DFT results

Within LDA, Cu$_2$AlGaI$_8$ [C2] is found to have an average electron effective mass of 0.61 m_0.
Within AM05, BaCaPI [R3m] is found to have an average electron effective mass of 0.53 m_0.
AgAlSiS4 [I-4] was studied in N12, where its average electron effective mass equals 0.43 m_0.
Within LDA, MoWO$_4$Cl$_4$ [Pm] (remark: doubtful) is found to have an average electron effective mass of 0.68 m_0.
Within r2SCAN, Al$_5$AsSb$_4$ [R3m] is found to have an average electron effective mass of 0.15 m_0.
Within PBEsol, LaAgW2O8 [I-4] is found to have an average electron effective mass of 1.23 m_0.
LiSr$_2$O$_6$I [R$\bar{3}$] was studied in r2SCAN, where its average electron effective mass equals 0.70 m_0.
Within mBJ, RaAuTeF [P4/nmm] is found to have an average electron effective mass of 0.37 m_0.
Au$_2$ZnCl$_4$ [I$\bar{4}$2m] was studied in PBEsol, where its average electron effective mass equals 0.27 m_0.
Within PBEsol+D3(BJ), Cs$_2$TeBr$_3$Cl$_3$ [Cm] (remark: doubtful) is found to have an average electron effective mass of 0.38 m_0.
Within HSE06, Mg$_6$ZnS$_2$Se$_5$ [R3m] is found to have an average electron effective mass of 0.21 m_0.
Within TASK, RbZnP [P4/nmm] is found to have an average electron effective mass of 0.25 m_0.
Within SG4, CdAl2SeTe3 [P1] is found to have an average electron effective mass of 0.19 m_0.
Within PBEsol, NaLi$_3$O$_2$ [Pn$\bar{3}$m] is found to have an average electron effective mass of 0.54 m_0.
Within PBEsol, CaBiO$_2$I [Cmcm] is found to have an average electron effective mass of 0.61 m_0.
Within r2SCAN, scandium niobate (ScNbO$_4$) [I4$_1$/a] is found to have an average electron effective mass of 1.84 m_0.